Simulation summary

Crystal	Space group	System	Theory	Remark	Result
Ga2Co4Y2La	C2/m, No. 12	ε = +2.25% along [001], all other strain components zero	r2SCAN meta-GGA	-	density of states within about 0.2 eV of the Fermi energy 0.640 states/eV per atom; spin polarization near the Fermi level -19.79 %; largest on-site spin moment 1.550 Bohr magnetons
Co3NiSi8	Cmmm, No. 65	-	DFT-LDA	-	density of states within about 0.4 eV of the Fermi energy 0.286 states/eV per atom
Ag2ScNaCl6	R3, No. 146	-	SevenNet-l3i5 (machine-learned potential)	without LO-TO splitting	highest Γ-point phonon frequency 266 1/cm
Co3AlRu3	R3m, No. 160	-	DFT (PBEsol)	not the ground state	net magnetization 0.53 μ_B/atom
BiAlPb2O6	Fm-3m, No. 225	-	r2SCAN meta-GGA	-	electron effective mass 0.24 m0
C13H12N2O2	P-1, No. 2	biaxially strained by +1.6% in the (001) plane	HSE06+D3	-	calculated Eg^dir 3.732 eV; hole effective mass mh* harmonically averaged over directions 4.790 m0; strain energy Es -0.176 meV per atom; ⟨σ∥⟩ (tension positive) 0.179 GPa
FeTi2F9	P-3m1, No. 164	-	DFT (PBEsol)	-	elastic modulus C13 86.50 GPa; elastic modulus C33 128.2 GPa; elastic modulus C44 72.93 GPa; largest on-site spin moment 3.555 Bohr magnetons; Poisson's ratio (Voigt–Reuss–Hill average) 0.319; aggregate compressional wave velocity VP 7.146 km/s
Ni2Hf2SiGe3	Amm2, No. 38	-	HSE12s+SOC	-	calculated E_gap 0.00 eV
HfPt2Se5Te	P3m1	-	r²SCAN+rVV10	-	volume per atom 23.4 Å3/atom
spinel zinc gallate	-	uniaxial [001] strain of +0.8%	PBEsol+U	-	calculated E_gap 2.64 eV
AuS2Br	C2221, No. 20	-	SCAN+rVV10	-	electron effective mass 0.37 m0
Li2CdSi	Fm-3m	-	DFT (PBEsol)	-	elastic modulus C44 54.23 GPa; Poisson's ratio (Voigt–Reuss–Hill average) 0.320